1. Fe2Ni9As (P4/mmm), at 2.5 GPa: PBEsol+DMFT max. long-lived d moment (PM state) 2.525 Bohr magnetons, maximum instantaneous local moment of a d shell 2.748 Bohr magnetons
2. CoPt₃Ni₂Si₃ (Imm2, orthorhombic): PBEsol+DMFT max. long-lived d moment (PM state) 0.208 Bohr magnetons, maximum instantaneous local moment of a d shell 1.374 Bohr magnetons, m*/m_band 1.226